First-principles data

1. LaAuTe2 (space group P-421m, No. 113): r2SCAN+rVV10 shortest Au–Te bond length 2.94 Å, shortest La–Te bond length 3.05 Å
2. MgSc2F8 (space group C2/m, No. 12): r²SCAN mean Bader effective charge QB of Mg 1.80 e, mean Bader effective charge QB of Sc 2.27 e, mean Bader effective charge QB of F -0.79 e
3. YNi3ZnAl (space group P2/m, No. 10): r²SCAN shortest Ni–Al bond length 2.45 Å, Ni–Ni nearest-neighbor distance 2.45 Å, shortest Ni–Zn bond length 2.51 Å, shortest Y–Ni bond length 2.86 Å
4. Fe2Pd7Pt2 (space group P-1, No. 2): r²SCAN shortest Fe–Pt bond length 2.65 Å, shortest Fe–Pd bond length 2.68 Å, shortest Pd–Pt bond length 2.69 Å
5. double perovskite Ba2DyReO6: r²SCAN magnitude of the Re spin magnetic moment with spin-orbit coupling, excluding 4f moments 0.85 μB
6. Ca2In3Ga (space group P3m1): r²SCAN n(In 5s) per atom summed over filled states 1.1, EF-referenced center of mass of the occupied In 5s partial DOS -6.29 eV, n(In 5p) per atom summed over filled states 2.5, EF-referenced center of mass of the occupied In 5p partial DOS -2.79 eV, n(Ga 4s) per atom summed over filled states 1.2, EF-referenced center of mass of the occupied Ga 4s partial DOS -6.74 eV
7. Mg4Pd5Bi (space group P4/mmm, No. 123): r²SCAN enthalpy of formation -0.60 eV atom⁻¹
8. MgZrRh4Zn2 (space group P4/mmm, No. 123): r²SCAN (remark: metallic, and in good metals electrons carry most of the heat) electronic part of the thermal conductivity at 300 K derived from the electrical resistivity via the W–F law 80 W/(m K), B/G 2.30, speed of longitudinal sound waves 5.41 km s⁻¹, shear-wave speed cs 2.84 km s⁻¹, average speed of sound 3.17 km s⁻¹, Debye temperature 386 K, minimum lattice contribution to the thermal conductivity 1.0 W/(m K)
9. Pb2CeFeO6 (space group R3, No. 146): r2SCAN+U shifted to the HSE06 gap ordinary-ray index of refraction at a wavelength of 589 nm 2.72, c-axis refractive index at 589 nm 2.43
10. AsSe2 (space group P21, No. 4): r2SCAN+rVV10 average electron effective mass 0.46 m_0
11. VInSn4 (space group P4/mcc, No. 124): r²SCAN n(Sn 5s) per atom summed over filled states 1.5, EF-referenced center of mass of the occupied Sn 5s partial DOS -6.95 eV, n(Sn 5p) per atom summed over filled states 2.5, EF-referenced center of mass of the occupied Sn 5p partial DOS -3.03 eV
12. HfSnTe3 (space group Pnma, No. 62): r2SCAN+rVV10 average electron effective mass 0.47 m_0